Simulation summary

When tetragonal MgHg4SeS4 [No. 82] is calculated with r²SCAN with spin-orbit coupling, the signed inversion gap at the r2SCAN level (positive if normal, negative if inverted) is 0.49 eV. When orthorhombic LiSr4BiTe3 [No. 59] is calculated with r²SCAN with spin-orbit coupling, the signed inversion gap at the r2SCAN level (positive if normal, negative if inverted) is 1.37 eV.